1. amorphous InGaZnO4 (cooled at 270 K/ps), O atom (bonded to 2 Ga and 1 Zn at 1.82 to 1.99 Å), defect-free, quenched sample 4: LAK on r²SCAN geometries (remark: such values missed their lab check; a learned potential made the glass) ¹⁷O quadrupolar coupling constant C_Q 5.16 MHz